Computed values

## K2ZrTiO6 [Cm, monoclinic]
HSE results
shortest distance from O to its first shell of neighbours: 1.438 Å
longest distance from O to its first shell of neighbours: 2.121 Å

## LiAs3O8 [C2/m]
r²SCAN results
shortest distance from O to its first shell of neighbours: 1.622 Å
longest distance from O to its first shell of neighbours: 1.849 Å